InGaZnO₄ (amorphous, quench rate = 270 K/ps), O atom (neighbours Ga at 1.85 Å (which has 4 O), Ga at 1.95 Å (5 O), Zn at 2.10 Å (4 O), In at 2.24 Å (5 O); 2.92 Å from the defect) at an O vacancy (charge +2; the missing O was bonded to 2 In and 1 Ga; nearest metals In at 2.6 Å, In at 2.6 Å, Zn at 2.8 Å, In at 2.9 Å and Ga at 3.1 Å)
functional: r2SCAN meta-GGA
remark: not checked against measurements; a learned potential made the glass; without the cell's charged background, about 0.2 eV higher per unit of positive charge; with the core hole its sign may differ
initial-state O 1s binding energy relative to the average for oxygen in the defect-free film: 1.30 eV
O 1s binding energy shift without final-state effects, relative to the same atom in the absence of the defect: 0.64 eV